Simulation summary

Cd2Ir2Al3Sn [Cm]; vdW-DF-C09 (remark: doubtful: it includes the strain energy of another functional's geometry); formation energy -0.33 eV/atom
BaBi2O4 [R-3m], sheet, 1 layer; GGA-PBEsol; ionization energy 4.49 eV
A-type Y2O3 [P-3m1], (10-11) surface, 11.1 Å film; GGA-PBEsol; electron affinity 1.51 eV; vs experiment: Y2O3 (Ia-3): electron affinity 1.84 eV
Mo2AlN [P63/mmc], P substitutional on N (P_N), 12.5% P-doped; WC; density of states within about 0.4 eV of the Fermi level 0.730 states/eV per atom
CoPt5(010) slab [Cmmm], 11.6-Å-thick slab; r2SCAN+rVV10; work function 5.50 eV
Cd3ZnSTe3 [Amm2]; HSE; hole mass (harmonic mean over directions) 0.235 m_e
Rb2TeBr4I2 [I4/m]; r2SCAN+rVV10; hole mass (harmonic mean over directions) 1.087 m_e
In3AsSSe2 [Pmn21]; GGA-PBEsol; formation energy -0.40 eV/atom
Au3Ag12In [P4/mmm], neutral vacancy on the Ag sublattice (V_Ag) (site 1 of 5), pure-element reservoirs, 32-atom supercell; GGA-PBEsol; formation energy 0.90 eV
AlCoNiCu [Pmmm]; GGA-PBEsol; lattice constant a 3.159 Å; lattice constant b 3.744 Å; lattice constant c 3.762 Å; density 7.770 g/cm³; mean distance to the nearest neighbour 2.449 Å; mean distance from Cu to its 12 nearest neighbours 2.520 Å
HfZr3S6(010) slab [C2/m], 21.3-Å-thick slab; optB88-vdW; work function 4.33 eV
BaTeS3 [Pnma], Pb substitutional on Ba (Pb_Ba), 1 of 8 replaced; LDA (remark: doubtful: it includes the strain energy of another functional's geometry); substitution energy 4.20 eV